Simulation summary

Compound  System  Theory  Remark  Result
the reaction cyclo[C(CH3)CH2CH2CH2CH]* → cyclo[C(CH3)CH2CH2CHCH]* + H* on Sc/Si-terminated ScSi(010) (axes c < a < b)  -  rev-vdW-DF2  not checked against measurements; the program warned about an electronic state  ΔE_rxn (species adsorbed separately) -0.21 eV
HCHO/TiN(100), clean surface  coverage 0.86 per nm², intact  vdW-DF2  -  min. d(O–Ti), adsorbate O to surface Ti 1.85 Å
gas-phase dissociation PCl2(NEtMe)⁺ → PCl2⁺ + NEtMe  -  ωB97M-V//ωB97X-D3(BJ)  not checked against measurements; the ion is at best metastable  dissociation energy (T = 0 K) 3.07 eV
gas-phase electron-impact dissociative ionization e + InCl2I → InClI⁺ + Cl + 2e  -  r2SCAN-D4//ωB97X-D3(BJ)  not checked against measurements  thermodynamic threshold energy at 0 K 11.40 eV
a-InZnO (In:Zn = 2:1)  O atom (bonded to 2 In and 1 Zn; to 3 In and 1 Zn without the defect; 3.61 Å from the defect) at interstitial H (charge +1; as a hydroxyl; nearest metals Zn at 2.4 Å, In at 2.7 Å, In at 2.7 Å, Zn at 2.8 Å and In at 2.9 Å)  HSE06 on r2SCAN geometries  such values missed their lab check; a learned potential made the glass; includes a lasting rearrangement of the glass  ¹⁷O C_Q -2.75 MHz
amorphous oxide with a metal composition of In:Ga:Zn = 1:3:2  Ga atom (bonded to 5 O at 1.89 to 2.03 Å), defect-free, quenched sample 1  LAK on r2SCAN geometries  such values missed their lab check; a learned potential made the glass; the sign means little, as η is near 1  quadrupole interaction constant C_Q of the ⁷¹Ga nucleus 13.9 MHz
bare (111)-oriented copper surface  O atom (bonded to C, and to Cu of the surface) of intact adsorbed CF3COOH, coverage 1.14 per nm²  r2SCAN on r2SCAN+rVV10 geometries  -  Bader charge on O in the ground state -1.19 e; Q_Bader of O (final state, incl. core-hole charge) -0.74 e; adsorbate's uptake of Bader electrons in response to core ionisation (overstates the charge transfer) 0.71
Mo(110) with 0.9 O per nm² on its terrace  etch step *Mo + *O → MoO(g) (the Mo is an adatom, and takes O from the terrace), 1.12 nm² cell  r2SCAN+rVV10  -  ZPE correction to Ea -0.01 eV
electron-impact dissociative attachment of MgCl(NH2) gas forming Mg(NH2) and Cl⁻  -  PBE0-D3(BJ)//ωB97X-D3(BJ)  not checked against measurements  thermodynamic threshold energy at 0 K 1.20 eV
gaseous SbO2  name: antimony dioxide  ωB97M-V//ωB97X-D3(BJ)  -  contribution of oxygen 2p atomic orbitals to the molecular orbital holding the excess electron in the relaxed anion 76 %; contribution of antimony 5s atomic orbitals to the molecular orbital holding the excess electron in the relaxed anion 11 %; contribution of antimony 5p atomic orbitals to the molecular orbital holding the excess electron in the relaxed anion 8 %; excess-electron orbital weight outside the occupied free-atom shells (relaxed anion) 5 %; RMS radius of the excess-electron orbital in the relaxed anion 1.9 Å
reaction Ta((CH3)3CN)(N(CH3)2)3(NH2)* → Ta((CH3)3CN)(HN(CH3)2)(N(CH3)2)2(NH)* on N-terminated ε-TaN(10-11)  -  RPBE//rev-vdW-DF2  this method puts whole depositions too far uphill  ΔE_rxn (species adsorbed separately) -0.08 eV
low-density a-InGaZnO4 model with ρ = 5.53 g·cm⁻³  In atom (neighbours O at 2.10, 2.17, 2.17, 2.23, 2.26 and 2.32 Å; nearest metal Zn at 3.03 Å; 4.86 Å from the defect) at an O vacancy (charge +1; the missing O was bonded to 2 In and 1 Zn; nearest metals In at 2.1 Å, In at 2.1 Å, Zn at 2.7 Å, Zn at 3.6 Å and Zn at 3.7 Å)  r²SCAN  a learned potential made the glass; it may ionize in a larger cell; this form is never the stable one in HSE06  site-projected s spin magnetisation (PAW sphere) 0.007 electrons; p-projected spin density integrated over the atomic PAW sphere 0.003 electrons; nd↑ − nd↓ in the atom's PAW sphere 0.001 electrons
an isolated pair of neutral Ni and Zr atoms  lowest electronic state found, spin-unrestricted  scalar-relativistic MP2  less sure, as one determinant describes the pair poorly; unlike r2SCAN's  N↑ − N↓ at 2 Å separation 0.00
C2H4* on Al-terminated Al3Ti(110)  -  optB88-vdW//rev-vdW-DF2  the same calculation in rev-vdW-DF2 missed its lab check  adsorption energy E_ads (negative = bound) -0.50 eV; formation energy with CH4(g) and H2(g) as reference states 1.81 eV
O interstitial in amorphous In-Ga-O (In:Ga = 3:1)  at a site where it rests at charge 0 as a peroxide ion, with O bonded to In at 2.11 Å, In at 2.13 Å, and O bonded to In at 2.12 Å, Ga at 2.14 Å, Fermi level at the conduction band minimum, against ½O2  HISS  a learned potential made the glass; not checked against measurements, and a related check on crystals missed; a single hole may be bound too weakly; one site in one model  ΔEf (charge -1) 0.70 eV
polar orthorhombic (Pca21) ZrO2 with Ga on 3.12% of the cation sites and Ta on 3.12% of the cation sites  stress-free, one quasi-random Zr30GaTaO64 cell, single domain, axis 1 the long one and 3 along the polarization as counted from fluorite  HSE06  not checked against measurements  elastic constant C11 318 GPa; elastic constant C22 394 GPa; elastic constant C33 396 GPa; elastic constant C23 128 GPa; elastic constant C13 90 GPa; elastic constant C12 119 GPa